Al3Pd2 (space group C2/m), neutral Al_Pd, biaxially strained by -1.5% in the (11-20) plane, cell of 30 atoms by DFT (PBEsol) → density of states within about 0.4 eV of the Fermi energy 0.213 states/eV per atom